NbWMo2S8 (space group P3m1), +2% biaxial strain in the (0001) plane
functional: PBE+D3(BJ)
average volume per atom: 18.2 A^3/atom

RbNa7Ni2O6 (space group C2/m)
functional: PBE+U
average volume per atom: 16.1 A^3/atom

Mg5ZnO6 (space group P31m)
functional: MACE-MPA-0+D3(BJ) (machine-learned potential)
average volume per atom: 11.9 A^3/atom

In2AlAs3 (space group I-4m2)
functional: PBEsol+D3
average volume per atom: 25.7 A^3/atom

Ba2LaFe3O9 (space group P-3m1), at 2.5 GPa
functional: LDA
average volume per atom: 11.1 A^3/atom

BaSrZr2O6 (space group Pmm2)
functional: PBEsol
average volume per atom: 14.4 A^3/atom

ordered Ge1.5Si1.5N4 (space group Pm), +0.5% uniaxial strain along [100]
functional: PET-OMat-S (machine-learned potential)
average volume per atom: 11.7 A^3/atom

Li3Ni3AgO8 (space group R-3m), at 10 GPa
functional: PBEsol
average volume per atom: 8.5 A^3/atom

AuGaSeTe (space group R3m), +1% biaxial strain in the (0001) plane
functional: PBEsol
average volume per atom: 27.5 A^3/atom

NbGe (space group Fm-3m)
functional: LDA
average volume per atom: 17.1 A^3/atom

LaCo2Ge2 (space group I4/mmm)
functional: PBEsol
average volume per atom: 16.5 A^3/atom

LaIn6 (space group P4/nbm), +3% uniaxial strain along [100]
functional: PET-OMat-S (machine-learned potential)
average volume per atom: 28.5 A^3/atom